{"compound": "monolayer of SnS2 atop a polar Ga2Se3 monolayer isostructural with α-In2Se3", "system": "1×1/1×1 interface, polar sheet strained to commensurability, its P toward SnS2, contact on its CN = 4 side", "method": "HSE06 on r2SCAN+rVV10 geometries", "remark": "not checked against measurements; rough, as the gap is nearly or fully closed", "valence band offset (SnS2's edge minus the polar layer's) [eV]": -2.474, "valence band edge of SnS2 relative to the vacuum below the polar layer [eV]": -8.802, "conduction band offset (SnS2's edge minus the polar layer's) [eV]": -1.740, "conduction band edge of SnS2 relative to the vacuum below the polar layer [eV]": -6.324}
{"compound": "stack of HfO2/nitrided SiO2 on Si(001)", "system": "interface 4, the lower (001) face of Si against SiO2", "method": "TASK", "remark": "one small model of the interface; the same calculation in HSE06 missed its lab check", "valence band offset (VBM of Si less that of amorphous SiO2) [eV]": 3.73, "conduction band offset (CBM of amorphous SiO2 less that of Si) [eV]": 3.77}
{"compound": "WS2 monolayer on a polar CuInP2Se6 monolayer", "system": "(2×2)/(1×1) heterostructure, polar layer lattice-matched by strain and polarized away from the WS2 on its Cu-free face", "method": "rev-vdW-DF2 with spin-orbit coupling", "remark": "not checked against measurements", "valence band offset (WS2's edge minus the polar layer's) [eV]": 0.017, "valence band edge of WS2 relative to the vacuum below the polar layer [eV]": -5.354}
{"compound": "monolayer of BN atop a polar Ga2Se3 monolayer isostructural with α-In2Se3", "system": "√7×√7 on √3×√3 cells, rotated by 11°, the polar layer strained to fit, the polar layer's dipole towards BN, which lies on its fourfold side", "method": "HSE06 on r2SCAN+rVV10 geometries", "remark": "not checked against measurements", "valence band offset (BN's edge minus the polar layer's) [eV]": -1.327, "valence band edge of BN relative to the vacuum below the polar layer [eV]": -8.029}